First-principles data

The point defect Pt<sub>Cu</sub> (9-fold site) in Sc<sub>3</sub>Cu<sub>4</sub>Sn<sub>2</sub> in P31m, #157 (1 out of 12) was studied in HSE (remark: doubtful: it includes the strain energy of another functional's geometry), where its substitution energy equals -1.62 eV.
Within HSE, the point defect Ca<sub>Na</sub> in Na<sub>2</sub>AgP in Cmcm, #63 (1 out of 16) (remark: doubtful: it includes the strain energy of another functional's geometry) is found to have a substitution energy of -0.36 eV.
Cu substituting for Ti in L12 TiPt3 in Pm-3m (1 in 8) was studied in GGA-PBEsol (remark: doubtful), where its substitution energy equals 2.01 eV.
Within mBEEF, the point defect Y<sub>Sc</sub> in MgSc<sub>2</sub>Si<sub>2</sub> in P4/mbm, #127 (1 out of 12) (remark: doubtful: it includes the strain energy of another functional's geometry) is found to have a substitution energy of -0.07 eV.
Y substituting for Sr in Sr3FeN3 in P63/m (1 in 12) was studied in HSE (remark: doubtful: it includes the strain energy of another functional's geometry), where its substitution energy equals -1.73 eV.
Within r²SCAN, Se substituting for Al (site 1 of 2) in SrAl4O7 in C2/c (1 in 8) is found to have a substitution energy of 9.37 eV.
The point defect Ga<sub>Al</sub> (site 2 of 3) in InAl<sub>3</sub>N<sub>2</sub>P<sub>2</sub> in P3m1, #156 (1 out of 12) was studied in GGA-PBEsol, where its substitution energy equals 1.05 eV.
The point defect Zr<sub>Ti</sub> (site 3 of 3) in Ti<sub>3</sub>CrAl<sub>2</sub>C<sub>2</sub> in P3m1, #156 (1 out of 12) was studied in MACE-MPA-0 (machine-learned potential), where its substitution energy equals 0.63 eV.